Simulation summary

compound & symmetry & case & theory & remark & result \\
\hline
ScHf6Pt7Ge7 & R3 & - & r²SCAN & - & shear elastic modulus 56 GPa; elastic modulus (E) 151 GPa \\
orthorhombic thorium monosilicide (ThSi) & Cmcm, No. 63 & (130) surface plane & r2SCAN+rVV10 & - & work function φ 3.21 eV \\
monoclinic Pt$_{10}$As$_3$Te$_{17}$ & Cm, No. 8 & - & r²SCAN & - & mass density 9.64 g/cm³; decomposition energy ΔE$_d$ (compound minus competing phases) 45 meV per atom; cohesive energy 3.88 eV per atom; density of states at the Fermi level 0.21 per eV per atom \\
cubic CdCa$_3$O$_4$(110) surface & Pm$\bar{3}$m, No. 221 & - & r²SCAN & - & surface energy σ 1.14 J m⁻² \\
trigonal Sn$_4$RuTe$_2$ & P$\bar{3}$m1, No. 164 & - & r²SCAN & the magnetic order is undecided & magnetization M 0.13 μ_B/atom \\
trigonal W$_2$ScTlO$_8$ & P$\bar{3}$m1, No. 164 & - & r2SCAN+rVV10 & - & shear elastic modulus 20 GPa; elastic modulus (E) 52 GPa \\
monoclinic Ga$_8$SbBr$_8$Cl$_7$ & C2, No. 5 & - & rev-vdW-DF2 & - & mean atomic volume 30.8 Å^3/atom \\
monoclinic W$_2$TlCs$_3$S$_8$(010) surface & Pc, No. 7 & against: water & r2SCAN+rVV10 & - & semilocal ionisation potential IP = E$_{vac}$ − E$_V$ 5.82 eV; semilocal electron affinity χ = E$_{vac}$ − E$_C$ 3.52 eV \\
BaSiO3 & P212121 & - & HSE06 with spin-orbit coupling where it matters, at 300 K & - & electron density-of-states effective mass (HSE06) 0.43 m0 \\
monoclinic TiGe$_2$O$_6$ & C2/c, No. 15 & - & HSE06 & - & calculated minimum direct band gap 5.27 eV; calculated E$_g$ (with SOC) 5.21 eV; mass density 4.14 g/cm³; decomposition energy ΔE$_d$ (compound minus competing phases) 26 meV per atom \\
monoclinic Cd$_2$Mg$_4$Cu$_9$Sb$_3$O$_{18}$ & C2/m, No. 12 & - & r2SCAN+rVV10 & - & mean atomic volume 12.4 Å^3/atom \\
triclinic SnCu$_{12}$Si$_5$O$_{18}$ & P1, No. 1 & - & B3LYP & - & mass density 4.34 g/cm³; decomposition energy ΔE$_d$ (compound minus competing phases) 145 meV per atom \\
monoclinic Si$_4$N$_5$ & C2/m, No. 12 & compare: mixture & RPBE & - & volume calculated with the RPBE functional 11.62 Å^3/atom; RPBE formation energy -0.799 eV per atom \\
monoclinic Al$_2$GeO$_5$ & C2/c, No. 15 & - & HSE06 & - & heat of formation -2.59 eV per atom \\
BiAsTe3 & P21/m & neutral Te vacancy & r2SCAN+rVV10 & - & change in total supercell magnetisation on introducing a vacancy 0.00 μ_B \\
monoclinic Al$_4$ScY$_3$O$_{12}$(001) surface & Pm, No. 6 & - & r²SCAN & - & surface energy σ 1.79 J m⁻² \\